We ran DFT-LDA on NaMg4LaBi4 in P2/m and found that its calculated minimum direct energy gap is 0.505 eV.
When alpha-Si3N4 (-2.4% (0001) biaxial strain) is calculated with r²SCAN+D3(BJ)-ATM, the lowest optical-branch frequency at the BZ center (negative for an imaginary mode) is 198.9 cm-1 and the mean clamped-ion dielectric constant is 3.992. When unstrained Si3N4 (amorphous) is measured, the electronic permittivity is 3.8.
We ran GGA-PBEsol on ordered Sn0.5Si0.25Ge0.25O2 in P1 (+1.6% (010) biaxial strain) and found that its calculated minimum direct energy gap is 2.568 eV.
When Ir3PdGeSi3 in Pm is calculated with GGA-PBEsol, the ⟨d⟩ from the Ir site to its 10 NNs is 2.656 Å.